Computed values

## pyrite-type palladium pernitride
HSE06 hybrid DFT results
calculated widest gap in the density of states around E_F: 1.002 eV
calculated E_gap (HOMO-LUMO): 1.002 eV